Simulation summary

* orthorhombic Bi2SnSr2 (space group Immm, orthorhombic): r²SCAN+rVV10 enthalpy of formation -0.78 eV/atom